Relaxed structures from a DFT study of the Zn vacancy at the Se core of the 30° Shockley partial in ZnSe (F-43m)

They can include metastable forms and reference structures, such as a clean host or a free molecule. Learned potentials proposed many of the starting structures, and made any amorphous part.

The defect in the dipole's cell (Se288Zn287, charge +3, net moment 1 μB), relaxed in r2SCAN:
575
Lattice="21.4935 -19.6491 0.9503 20.2659 19.6491 -1.1305 0 0 16.0278" pbc="T T T"
Zn 13.335 10.175 -0.47
Zn 27.234 10.247 -0.497
Se 22.651 6.131 -0.358
Zn 17.985 6.909 -0.369
Zn 24.948 6.972 -0.409
Se 17.981 9.364 -0.39
Se 24.934 9.415 -0.417
Zn 20.297 10.197 -0.375
Se 13.367 12.645 -0.449
Se 27.235 12.69 -0.444
Zn 15.698 13.452 -0.366
Zn 22.631 13.49 -0.366
Zn 22.718 3.689 -0.284
Se 20.321 12.651 -0.345
Se 22.681 15.943 -0.289
Zn 18.089 16.749 -0.256
Se 25.255 -0.417 -0.073
Zn 20.697 0.415 -0.076
Zn 27.502 0.469 -0.097
Se 18.423 -0.46 -0.032
Se 13.787 -0.053 -0.002
Se 23.139 -3.684 0.103
Zn 18.546 -2.914 0.132
Zn 25.448 -2.873 0.117
Se 30.217 -3.617 0.222
Zn 16.27 -6.269 0.301
Zn 30.196 -6.116 0.303
Se 16.274 -3.819 0.262
Se 13.948 -7.029 0.434
Se 11.623 -10.215 0.5
Zn 11.645 -3.496 0.497
Zn 9.275 -6.183 0.603
Zn 32.571 -2.915 0.573
Se 9.287 -3.707 0.7
Se 37.248 -3.733 0.667
Zn 4.718 -2.854 0.799
Se 39.711 -0.439 0.821
Se 4.824 -0.399 0.906
Se 32.782 -0.421 0.868
Zn 37.427 0.401 0.871
Zn 2.533 0.434 0.964
Zn 9.003 0.548 0.981
Se 37.584 2.849 1.076
Zn 5.064 3.714 1.149
Se 9.785 2.815 1.204
Zn 33.083 3.787 1.217
Se 33.062 6.205 1.296
Zn 7.476 6.963 1.292
Zn 30.755 0.67 1.407
Zn 12.196 3.557 1.447
Se 30.753 3.036 1.459
Se 12.149 6.036 1.451
Zn 28.405 7.023 1.473
Se 14.493 9.348 1.544
Se 28.403 9.453 1.495
Se 19.17 6.109 1.642
Se 26.122 6.162 1.592
Zn 14.477 6.882 1.565
Zn 21.48 6.94 1.645
Se 21.463 9.389 1.627
Zn 16.816 10.174 1.61
Zn 23.77 10.223 1.594
Se 16.85 12.636 1.638
Se 23.781 12.671 1.63
Zn 26.083 13.502 1.577
Se 16.919 2.833 1.652
Se 23.89 2.86 1.73
Zn 19.244 3.665 1.708
Zn 26.157 3.727 1.659
Zn 19.17 13.467 1.664
Se 19.229 15.925 1.74
Zn 21.546 16.773 1.729
Se 28.715 -0.401 1.932
Zn 17.286 0.439 1.905
Zn 24.093 0.422 1.92
Se 15.004 -0.578 2.03
Se 21.814 -0.425 1.951
Se 24.231 -16.765 2.096
Zn 19.636 -15.959 2.143
Se 26.651 -3.66 2.14
Zn 21.976 -2.876 2.103
Se 19.702 -13.509 2.226
Se 26.64 -13.481 2.18
Zn 22.017 -12.676 2.186
Se 22.046 -10.22 2.221
Zn 24.362 -9.4 2.211
Se 24.365 -6.938 2.191
Zn 19.724 -6.164 2.218
Zn 26.682 -6.131 2.218
Se 19.676 -3.707 2.152
Zn 15.081 -3.09 2.234
Zn 28.976 -2.885 2.183
Zn 15.123 -12.668 2.329
Se 29.011 -10.22 2.261
Zn 17.431 -9.445 2.298
Se 17.42 -6.999 2.315
Se 31.364 -6.948 2.323
Se 15.109 -10.232 2.398
Zn 31.34 -9.43 2.352
Zn 10.455 -9.416 2.519
Zn 12.796 -6.272 2.468
Zn 33.703 -6.183 2.499
Se 12.795 -3.823 2.528
Se 10.454 -6.976 2.584
Se 33.75 -3.705 2.578
Zn 36.104 -2.912 2.674
Se 5.847 -3.701 2.783
Zn 8.142 -2.871 2.755
Zn 40.871 0.407 2.836
Se 36.249 -0.446 2.86
Zn 34.005 0.456 2.894
Se 1.406 -0.417 2.972
Se 8.129 -0.426 2.952
Zn 5.875 0.455 2.955
Se 6.226 2.892 3.148
Zn 36.478 3.7 3.093
Se 34.152 2.883 3.199
Zn 8.592 3.662 3.219
Se 8.642 6.123 3.293
Zn 31.907 7.018 3.318
Zn 10.981 6.902 3.438
Se 11.007 9.377 3.417
Se 13.429 2.796 3.498
Zn 29.554 3.828 3.478
Se 29.585 6.239 3.464
Zn 13.334 10.18 3.539
Zn 27.235 10.252 3.513
Se 15.677 6.094 3.582
Zn 17.997 6.921 3.64
Zn 24.95 6.973 3.6
Se 17.988 9.374 3.617
Se 24.936 9.415 3.591
Zn 20.303 10.203 3.633
Se 13.368 12.65 3.557
Se 27.242 12.691 3.561
Zn 15.699 13.455 3.641
Zn 22.636 13.492 3.645
Se 11.452 -0.577 3.727
Se 20.421 2.848 3.732
Se 27.33 2.897 3.669
Zn 15.745 3.645 3.652
Zn 22.718 3.686 3.725
Se 22.655 6.13 3.651
Se 20.325 12.656 3.663
Se 22.687 15.945 3.72
Zn 18.09 16.75 3.753
Se 25.26 -0.415 3.94
Zn 20.625 0.41 3.925
Zn 27.506 0.473 3.914
Se 18.323 -0.432 3.956
Zn 13.575 0.399 3.996
Se 20.766 -16.789 4.137
Zn 23.083 -15.942 4.106
Se 23.144 -3.682 4.119
Zn 18.501 -2.885 4.137
Zn 25.451 -2.872 4.128
Se 23.165 -13.489 4.183
Zn 18.567 -12.692 4.243
Zn 25.484 -12.663 4.185
Se 25.527 -10.203 4.215
Zn 20.893 -9.415 4.232
Se 20.884 -6.959 4.222
Se 27.87 -6.918 4.231
Zn 23.194 -6.141 4.193
Se 30.218 -3.615 4.228
Se 16.248 -13.507 4.318
Se 18.582 -10.244 4.293
Zn 27.849 -9.39 4.253
Zn 16.247 -6.19 4.316
Zn 30.197 -6.114 4.305
Se 16.209 -3.733 4.277
Zn 13.949 -9.425 4.418
Se 11.625 -10.199 4.51
Se 13.936 -6.98 4.484
Zn 11.554 -2.831 4.503
Zn 9.287 -6.168 4.607
Zn 32.573 -2.914 4.58
Se 9.289 -3.729 4.7
Se 37.249 -3.731 4.674
Zn 4.729 -2.859 4.813
Se 39.712 -0.438 4.832
Se 32.781 -0.419 4.875
Zn 9.582 0.422 4.876
Zn 37.428 0.401 4.878
Se 4.819 -0.404 4.966
Zn 2.533 0.434 4.999
Se 37.585 2.849 5.083
Se 9.802 2.853 5.218
Zn 5.065 3.717 5.155
Zn 33.084 3.792 5.224
Se 33.064 6.211 5.303
Zn 7.474 6.973 5.285
Zn 30.756 0.674 5.416
Zn 12.169 3.604 5.445
Se 30.753 3.039 5.466
Se 12.162 6.076 5.455
Zn 28.408 7.033 5.481
Se 28.41 9.463 5.503
Se 26.126 6.166 5.6
Zn 14.487 6.901 5.574
Se 14.5 9.364 5.551
Se 21.472 9.398 5.634
Zn 16.823 10.184 5.618
Zn 23.778 10.234 5.601
Se 16.854 12.644 5.645
Se 23.797 12.683 5.637
Zn 26.102 13.523 5.581
Se 16.94 2.846 5.679
Se 23.889 2.863 5.739
Zn 19.251 3.673 5.727
Zn 26.156 3.729 5.667
Se 19.179 6.119 5.65
Zn 21.487 6.949 5.653
Zn 19.175 13.471 5.672
Se 19.233 15.928 5.749
Zn 21.552 16.772 5.738
Se 14.863 -0.448 5.914
Se 21.787 -0.42 5.941
Se 28.717 -0.399 5.942
Zn 17.152 0.415 5.943
Zn 24.071 0.422 5.919
Se 24.231 -16.764 6.101
Se 19.653 -3.691 6.148
Zn 21.956 -2.87 6.105
Zn 19.638 -15.96 6.152
Se 19.706 -13.511 6.236
Se 26.64 -13.478 6.186
Zn 22.021 -12.676 6.195
Se 22.051 -10.22 6.23
Zn 24.366 -9.399 6.219
Se 24.369 -6.938 6.2
Zn 19.715 -6.146 6.221
Zn 26.685 -6.131 6.226
Se 26.654 -3.66 6.15
Zn 14.988 -2.892 6.247
Zn 28.979 -2.885 6.191
Zn 15.124 -12.659 6.335
Se 29.011 -10.211 6.26
Zn 17.429 -9.421 6.3
Se 17.411 -6.973 6.31
Se 31.365 -6.937 6.326
Se 15.112 -10.222 6.402
Zn 31.338 -9.416 6.351
Zn 10.461 -9.39 6.53
Zn 33.705 -6.179 6.507
Zn 12.742 -6.102 6.472
Se 12.687 -3.644 6.504
Se 10.451 -6.951 6.595
Se 33.752 -3.701 6.585
Zn 36.106 -2.91 6.682
Zn 8.191 -2.849 6.732
Se 5.882 -3.678 6.795
Se 8.361 -0.394 6.844
Zn 40.869 0.408 6.85
Se 36.251 -0.444 6.869
Zn 6.057 0.445 6.928
Zn 34.006 0.457 6.9
Se 1.401 -0.419 6.993
Se 6.242 2.894 7.144
Zn 36.48 3.701 7.099
Se 34.153 2.885 7.204
Zn 8.582 3.703 7.192
Se 8.64 6.16 7.289
Zn 31.908 7.024 7.324
Zn 10.974 6.944 7.423
Se 11.006 9.41 7.419
Se 13.396 2.82 7.494
Zn 29.553 3.83 7.485
Se 29.586 6.242 7.471
Zn 13.34 10.189 7.547
Zn 27.241 10.266 7.519
Zn 15.711 3.656 7.641
Se 15.677 6.106 7.592
Zn 17.997 6.925 7.645
Zn 24.952 6.98 7.607
Se 17.992 9.379 7.624
Se 24.942 9.423 7.598
Zn 20.307 10.208 7.639
Se 13.371 12.658 7.566
Se 27.253 12.706 7.571
Zn 15.703 13.459 7.65
Zn 22.645 13.499 7.649
Se 20.426 2.852 7.746
Se 27.329 2.897 7.676
Zn 22.719 3.691 7.735
Se 22.658 6.136 7.66
Se 20.333 12.662 7.669
Se 22.702 15.952 7.726
Zn 18.094 16.751 7.761
Se 25.247 -0.415 7.94
Zn 13.733 0.398 7.898
Zn 20.609 0.409 7.923
Zn 27.495 0.472 7.917
Se 18.317 -0.422 7.955
Se 20.77 -16.789 8.145
Zn 23.088 -15.944 8.114
Se 23.135 -3.68 8.118
Zn 18.466 -2.87 8.133
Zn 25.444 -2.871 8.132
Se 23.17 -13.49 8.191
Zn 18.568 -12.684 8.247
Zn 25.489 -12.663 8.194
Se 25.532 -10.203 8.223
Zn 20.893 -9.409 8.236
Se 20.88 -6.953 8.222
Se 27.874 -6.919 8.239
Zn 23.192 -6.139 8.197
Se 16.173 -3.703 8.235
Se 30.22 -3.615 8.236
Se 16.251 -13.506 8.32
Se 18.581 -10.234 8.292
Zn 27.854 -9.391 8.26
Zn 16.229 -6.15 8.302
Zn 30.2 -6.114 8.314
Zn 13.942 -9.39 8.404
Se 13.917 -6.945 8.444
Se 11.627 -10.193 8.516
Zn 9.296 -6.133 8.617
Zn 32.573 -2.913 8.587
Zn 11.608 -2.845 8.609
Se 9.316 -3.69 8.712
Se 37.253 -3.727 8.682
Zn 4.745 -2.845 8.813
Se 39.712 -0.438 8.843
Se 4.892 -0.39 8.928
Se 11.668 -0.422 8.901
Se 32.78 -0.418 8.88
Zn 37.429 0.402 8.887
Zn 9.43 0.481 8.892
Zn 2.589 0.429 8.986
Se 37.588 2.85 9.089
Se 9.746 2.905 9.205
Zn 5.074 3.711 9.152
Zn 33.084 3.792 9.229
Se 33.064 6.21 9.307
Zn 7.479 6.976 9.295
Zn 30.752 0.673 9.417
Zn 12.119 3.67 9.406
Se 12.141 6.126 9.441
Se 30.753 3.038 9.471
Zn 28.406 7.031 9.487
Se 28.406 9.461 9.51
Se 26.124 6.165 9.607
Zn 14.481 6.899 9.581
Se 14.501 9.364 9.56
Se 21.469 9.397 9.641
Zn 16.823 10.183 9.625
Zn 23.776 10.234 9.607
Se 23.795 12.682 9.645
Zn 26.1 13.522 9.586
Se 16.932 2.843 9.67
Se 23.888 2.861 9.748
Zn 19.239 3.675 9.731
Zn 26.155 3.728 9.674
Se 19.173 6.119 9.659
Zn 21.482 6.948 9.66
Se 16.857 12.643 9.653
Zn 19.178 13.472 9.678
Zn 21.56 16.776 9.741
Se 19.24 15.929 9.755
Se 21.778 -0.42 9.945
Se 28.714 -0.401 9.942
Zn 24.064 0.419 9.924
Se 14.931 -0.44 9.979
Zn 17.184 0.42 9.965
Se 24.242 -16.766 10.106
Se 19.642 -3.688 10.139
Zn 21.947 -2.87 10.106
Zn 19.641 -15.96 10.158
Se 19.707 -13.51 10.239
Se 26.647 -13.481 10.192
Zn 22.023 -12.677 10.201
Se 22.052 -10.221 10.233
Zn 24.368 -9.401 10.226
Se 24.369 -6.939 10.204
Zn 19.709 -6.143 10.219
Zn 26.685 -6.134 10.233
Se 26.652 -3.662 10.152
Zn 15.006 -2.864 10.232
Zn 28.977 -2.886 10.197
Zn 15.124 -12.658 10.331
Se 29.012 -10.208 10.273
Zn 17.425 -9.413 10.297
Se 17.402 -6.963 10.292
Se 31.365 -6.936 10.338
Se 15.109 -10.22 10.384
Zn 31.34 -9.416 10.366
Zn 10.457 -9.395 10.535
Zn 12.765 -6.169 10.479
Zn 33.705 -6.177 10.515
Se 10.453 -6.958 10.6
Se 12.751 -3.735 10.559
Se 33.752 -3.7 10.592
Zn 36.106 -2.909 10.688
Zn 8.183 -2.84 10.73
Se 5.879 -3.679 10.802
Zn 40.889 0.407 10.849
Se 8.309 -0.39 10.894
Se 36.247 -0.443 10.874
Zn 34.003 0.456 10.906
Se 1.429 -0.415 10.982
Zn 6.025 0.446 10.956
Zn 12.823 0.319 11.054
Zn 36.479 3.701 11.103
Se 6.225 2.895 11.158
Se 34.152 2.884 11.209
Zn 8.561 3.704 11.203
Se 8.636 6.159 11.308
Zn 31.906 7.015 11.329
Se 13.279 2.77 11.396
Zn 10.974 6.928 11.442
Se 11.006 9.399 11.436
Zn 29.553 3.826 11.49
Se 29.584 6.236 11.476
Zn 27.236 10.259 11.524
Zn 15.634 3.561 11.607
Se 15.646 6.039 11.594
Zn 17.964 6.892 11.65
Zn 24.948 6.975 11.613
Se 17.979 9.354 11.631
Se 24.937 9.418 11.605
Zn 13.338 10.187 11.553
Zn 20.294 10.194 11.645
Se 13.37 12.655 11.573
Se 27.249 12.7 11.577
Se 20.418 2.845 11.75
Se 27.33 2.894 11.681
Zn 22.713 3.686 11.742
Se 22.653 6.13 11.666
Se 20.325 12.65 11.677
Zn 15.702 13.457 11.655
Zn 22.637 13.492 11.655
Se 22.697 15.946 11.735
Zn 18.092 16.751 11.764
Se 25.253 -0.418 11.94
Zn 20.622 0.404 11.941
Zn 27.499 0.47 11.92
Se 18.326 -0.437 11.99
Zn 23.096 -15.947 12.119
Se 23.135 -3.683 12.116
Zn 18.491 -2.889 12.145
Zn 25.444 -2.874 12.135
Se 20.776 -16.788 12.151
Se 23.172 -13.493 12.198
Zn 18.566 -12.688 12.248
Zn 25.493 -12.669 12.201
Se 25.531 -10.207 12.231
Zn 20.891 -9.413 12.237
Se 20.878 -6.957 12.218
Se 27.872 -6.921 12.248
Zn 23.19 -6.141 12.199
Se 16.192 -3.715 12.236
Se 30.218 -3.616 12.243
Se 16.247 -13.505 12.32
Se 18.579 -10.239 12.286
Zn 27.853 -9.394 12.273
Zn 16.245 -6.173 12.304
Zn 30.198 -6.115 12.325
Zn 13.954 -9.445 12.407
Se 13.947 -7.008 12.442
Se 11.625 -10.203 12.52
Zn 11.579 -2.813 12.538
Zn 9.296 -6.151 12.617
Zn 32.572 -2.914 12.594
Se 9.31 -3.707 12.71
Se 37.251 -3.729 12.688
Zn 4.741 -2.856 12.82
Se 39.712 -0.437 12.837
Se 4.874 -0.4 12.949
Se 32.781 -0.42 12.889
Zn 9.546 0.399 12.88
Zn 37.428 0.404 12.889
Se 11.761 -0.477 13.033
Zn 2.574 0.429 13.001
Se 37.585 2.852 13.094
Se 9.722 2.853 13.209
Zn 5.073 3.708 13.17
Zn 33.082 3.785 13.236
Se 33.062 6.202 13.314
Zn 7.478 6.969 13.313
Zn 30.752 0.668 13.426
Zn 12.074 3.58 13.352
Se 30.752 3.034 13.478
Se 12.146 6.06 13.458
Zn 28.405 7.023 13.493
Se 28.402 9.453 13.515
Se 26.122 6.161 13.613
Zn 14.476 6.881 13.575
Se 14.494 9.347 13.562
Se 21.462 9.387 13.647
Zn 16.816 10.173 13.628
Zn 23.769 10.226 13.613
Zn 26.092 13.513 13.588
Se 16.897 2.808 13.671
Zn 19.218 3.656 13.727
Zn 26.157 3.726 13.68
Se 19.16 6.102 13.662
Zn 21.472 6.937 13.664
Se 16.85 12.634 13.658
Se 23.788 12.676 13.651
Zn 19.17 13.465 13.683
Zn 21.546 16.77 13.745
Se 23.891 2.859 13.752
Se 19.229 15.923 13.76
Se 21.809 -0.426 13.948
Se 28.712 -0.403 13.95
Zn 24.088 0.419 13.928
Zn 17.282 0.423 14.025
Se 24.24 -16.768 14.12
Se 19.667 -3.707 14.144
Zn 21.968 -2.877 14.112
Se 15.037 -0.623 14.136
Zn 19.639 -15.958 14.162
Se 19.703 -13.508 14.244
Se 26.645 -13.486 14.207
Zn 22.019 -12.676 14.204
Se 22.046 -10.22 14.239
Zn 24.363 -9.401 14.23
Se 24.364 -6.939 14.209
Zn 19.721 -6.163 14.227
Zn 26.682 -6.134 14.24
Se 26.65 -3.663 14.159
Zn 28.975 -2.887 14.203
Zn 15.125 -12.676 14.342
Se 29.011 -10.215 14.286
Zn 17.431 -9.439 14.299
Se 17.415 -6.991 14.294
Se 31.364 -6.943 14.348
Zn 15.099 -3.08 14.321
Se 15.114 -10.242 14.399
Zn 31.339 -9.424 14.38
Zn 10.454 -9.416 14.541
Zn 12.784 -6.269 14.459
Zn 33.704 -6.181 14.523
Se 12.78 -3.821 14.469
Se 10.447 -6.975 14.608
Se 33.751 -3.703 14.6
Zn 8.179 -2.874 14.719
Zn 36.105 -2.911 14.695
Se 5.874 -3.685 14.815
Se 8.341 -0.414 14.906
Se 36.251 -0.444 14.879
Zn 40.866 0.409 14.852
Zn 34.006 0.455 14.914
Se 1.398 -0.42 14.981
Zn 6.02 0.43 14.96
Zn 36.479 3.699 15.113
Se 6.237 2.88 15.177
Se 34.152 2.882 15.218
Zn 8.581 3.683 15.215
Se 8.642 6.133 15.323
Zn 31.905 7.005 15.337
Se 13.344 2.871 15.436
Se 11.008 9.371 15.442
Zn 29.553 3.822 15.498
Se 29.582 6.232 15.484
Zn 10.984 6.895 15.454
Zn 15.697 3.624 15.638
Se 15.661 6.08 15.601
Se 20.423 2.846 15.748
Se 27.329 2.893 15.689
Zn 23.086 -15.943 16.126
Se 20.767 -16.788 16.158
Se 23.165 -13.489 16.204
Zn 25.485 -12.663 16.207
Se 25.526 -10.203 16.237
Zn 20.889 -9.416 16.248
Se 20.878 -6.96 16.235
Zn 23.191 -6.143 16.209
Se 16.246 -13.508 16.337
Zn 18.565 -12.689 16.258
Se 18.575 -10.239 16.303
Zn 27.849 -9.393 16.28
Se 27.869 -6.921 16.255
Zn 13.954 -9.466 16.422
